DFT results

Al2SiTe [I-42d], (110) surface, 14.7 Å film; LDA; conduction band minimum below the vacuum level 4.62 eV
tetragonal Bi2Pt7CaP2 [#139], Cu_Pt center (12-fold site), 1/14 substitution; r²SCAN; density of states N(E) averaged over approximately EF ± 0.4 eV 0.341 states/eV per atom
orthorhombic YSI [#59], 2D sheet, 2L; r2SCAN+D3(BJ)-ATM+SOC; mh* (harmonic average over directions) 0.528 m_e
hexagonal Li2Sb [#190], Ga_Sb center (11-fold site), 1/12 substitution; r²SCAN (remark: doubtful); substitutional energy 1.96 eV
tetragonal Al2Pd5La [#139]; r2SCAN+D3(BJ)-ATM+SOC; density of states N(E) averaged over approximately EF ± 0.4 eV 0.284 states/eV per atom
tetragonal Co2SmGe2 (101) [#139], 11.0 Å thick; PBEsol; mean distance to the closest neighbouring atom 2.410 Å; film thickness measured between the outermost atomic centers 10.24 Å; shortest nearest-neighbor distance 2.208 Å
tetragonal Ge5Si3 [#115], In_Ge center (site 3 of 3), 1/20 substitution; PBEsol; substitutional energy 0.73 eV
tetragonal W2LaSi2C [#123], Bi_Si center, 1/8 substitution; r²SCAN; a-axis lattice constant 4.251 Å; length of lattice vector c 5.599 Å; average of the 5 shortest interatomic distances from the doping site 2.799 Å; change in cell volume per atom 3.023 %
tetragonal BiPd6Ta [#123], V_Pd^0 center (next to 8 Pd and 4 Ta), 32-atom cell, chemical potentials of the pure elements; vdW-DF3-opt1 (remark: doubtful: it includes the strain energy of another functional's geometry); E_form 1.99 eV
trigonal Cd6K3Rb3As5P [#157]; LAK (remark: doubtful: it includes the strain energy of another functional's geometry); formation energy from the elements -0.52 eV/atom
tetragonal Mo4WNb5 [#123]; rev-vdW-DF2 (remark: doubtful); density of states N(E) averaged over approximately EF ± 0.2 eV 0.650 states/eV per atom
trigonal WNbSi3C5 [#156], V_C^0 center (site 3 of 5), 40-atom cell, chemical potentials of the pure elements; BEEF-vdW (remark: doubtful: it includes the strain energy of another functional's geometry); E_form 3.21 eV
Ba3In2Bi3Sb [Cm]; PBEsol; V/N 36.7 Å^3/atom
orthorhombic BiSn5Mg6 (001) [#71], 21.7 Å thick; HSE06 (remark: doubtful: it includes the strain energy of another functional's geometry); surface formation energy 0.52 J/m^2
Nb4Co4Si3Ge [P-43m]; r²SCAN; average electron effective mass 0.24 m_e
CsSrBr3 [R-3], (10-11) surface, 13.4 Å film; HSE06; IP 6.75 eV
SrTa2O6 (strontium metatantalate), (010)-oriented slab, thickness: approx. 8 Å, indexing: ordered cell; LDA; conduction band minimum below the vacuum level 3.22 eV
orthorhombic InZn2Mg5 [#69], Sn_In center, 1/4 substitution; PBEsol; substitutional energy -0.18 eV
monoclinic In7P2Sb5 [#8]; r2SCAN+D3(BJ); calculated E_LUMO − E_HOMO 0.000 eV
In4Se3S, 2D sheet; HSE03; calculated largest energy gap near the Fermi level 2.198 eV; calculated E_LUMO − E_HOMO 2.198 eV
tetragonal GaCa5Ge2 [#140], Sb_Ge center, 1/8 substitution; MACE-MPA-0 (machine-learned potential); substitutional energy -0.52 eV
rhombohedral InNa3Cl6 [#146], Mg_Na center (site 3 of 3), 1/9 substitution; N12 (remark: doubtful: the moment doesn't fit the electron count, so bands are partly filled on this k-mesh); net spin magnetization integrated over the cell 0.778 μB; largest atomic spin magnetic moment 0.275 μB
Mo2SSe2Te, Br_S center in a sheet, 25% Br-doped; HSE12s; net spin magnetization integrated over the cell 1 μB; largest atomic spin magnetic moment 0.872 μB
wurtz-stannite CZSiS, C_Si center, 1/4 substitution; DSH; calculated largest energy gap near the Fermi level 2.918 eV; calculated E_LUMO − E_HOMO 2.918 eV; vs experiment: undoped Cu2ZnSiS4 (orthorhombic, wurtzite-derived, Pmn21): band gap 3.25 eV
tetragonal Rh2WMg (110) [#123], 6.1 Å thick; HISS; density of states N(E) averaged over approximately EF ± 0.2 eV 0.303 states/eV per atom
Ta2S, vanadium-on-Ta substitution (13-fold site) in a sheet, 25% V-doped; r2SCAN+D3(BJ)-ATM (remark: doubtful: the moment doesn't fit the electron count, so bands are partly filled on this k-mesh); net spin magnetization integrated over the cell 1.265 μB; largest atomic spin magnetic moment 1.260 μB
trigonal HfTiCrN3 [#156], V_Cr^0 center, 24-atom cell, chemical potentials of the pure elements; PBEsol (remark: not the ground state); E_form 0.77 eV
orthorhombic PdSi2P3 [#44], As_P center (next to 2 Pd and 2 Si), 1/15 substitution; PET-OMat-S (machine-learned potential); substitutional energy 0.32 eV
La2ScPt4Ga3 [P-4m2], neutral Ga-on-Pt antisite (site 2 of 3), 30-atom cell; r²SCAN; mean radial shift ⟨Δr⟩ of the defect's first neighbours (negative if inward) 0.009 Å; maximum atomic displacement in the host lattice 0.048 Å
MnBi2S4 [I41/amd]; LDA; largest atomic spin magnetic moment 4.265 μB
trigonal PtRh2 (0001) [#164], 19.9 Å thick; HSE06; density of states N(E) averaged over approximately EF ± 0.2 eV 1.050 states/eV per atom
cubic Pd2P [#225]; r²SCAN; density of states N(E) averaged over approximately EF ± 0.4 eV 0.646 states/eV per atom